At the MS-B86bl level, Ba2Ca6ZnAg3 (I4mm) (remark: doubtful: it includes the strain energy of another functional's geometry) shows a ΔE_mix vs. P4mm BaCa3Zn2 and P4mm BaCa3Ag2 of 1.188 meV/atom.